Calculations on orthorhombic Cd$_2$HgF$_6$ (No. 71) with GGA-PBEsol (remark: doubtful) yield a hole mass (harmonic mean over directions) of 5.823 m_e.

Calculations on the (11$\bar{2}$0) surface plane of trigonal GaBP$_2$ (No. 156) (7.1 Å thin film) with HSE06@PBE yield a calculated smallest direct gap of 1.934 eV.

With r2SCAN+D3(BJ)-ATM+SOC, we obtain for the neutral As vacancy (site 1 of 2) in monoclinic Ga$_2$PAs (No. 8) (relative to the pure elements, supercell of 32 atoms) (remark: doubtful: it includes the strain energy of another functional's geometry) a formation energy of 3.99 eV.

Calculations on Zn on the Al site in rhombohedral AgAlSSe (No. 160) (doped with 25% zinc, biaxially strained by +3% in the ordered crystal's own (0001) plane) with r2SCAN+D4 yield a calculated widest gap near the Fermi level of 0.227 eV and a calculated gap between filled and empty levels of 0.000 eV.

With rev-vdW-DF2, we obtain for hexagonal CrTaSe$_4$ (No. 187) (remark: doubtful) a lattice constant a of 3.336 Å and a lattice constant c of 12.74 Å.

Calculations on triclinic PdPtSe$_4$O$_{10}$ (No. 2) with PW91 yield a mean electron effective mass of 2.28 electron masses.

Calculations on a (100)-oriented slab of LiNiP (~8 Å thick, indexed on the ordered crystal's axes) with GGA-PBEsol yield a work function of 4.42 eV.

Calculations on the (11$\bar{2}$0) surface plane of alpha-AgGaO$_2$ (6.0 Å thin film) with GGA-PBEsol yield a surface energy of 0.97 J/m².

Calculations on monoclinic Li$_4$SiGeO$_6$ (No. 8) with rigid-ion Morse (force field) yield a shear modulus (Hill average) of 34.69 GPa, a Young's modulus (Hill average) of 89.55 GPa, a highest zone-centre vibration of the computed cell of 930.3 cm⁻¹ and an energy of mixing from Li2GeO3 and Li2SiO3 in the Cmc21 structure of 3.099 meV/atom.

Calculations on Se on the C site (site 3 of 3) in monoclinic Hf$_2$CN (No. 5) (substituted fraction x = 1/9) with GGA-PBE yield a lattice constant a of 5.686 Å, a lattice constant b of 9.858 Å, a lattice constant c of 5.682 Å, a mean distance from the doped site to its 6 nearest neighbours of 2.529 Å and a change in volume per atom of 3.285 %.

Calculations on a neutral S antisite on the Mo site (next to 3 S and 3 Se) in trigonal Mo$_2$SSe$_3$ (No. 164) (calculated in a cell of 36 atoms) with PBE+D3(BJ) yield a mean outward shift of the defect site's first shell of neighbours of 0.058 Å and a largest shift of a host atom of 0.159 Å.

With PET-OMAD-S (machine-learned potential), we obtain for tetragonal Li$_2$Mg (No. 139) a formation energy of -0.04 eV per atom.